{"formula": "B2PSb", "sg": "R3m, no. 160", "xc": "LAK", "lowest zone-centre optic mode frequency (negative when imaginary) [cm⁻¹]": 164.7}
{"formula": "NiAgRu2", "sg": "I4/mmm, no. 139", "xc": "DFT (PBEsol)", "lowest zone-centre optic mode frequency (negative when imaginary) [cm⁻¹]": 147.5}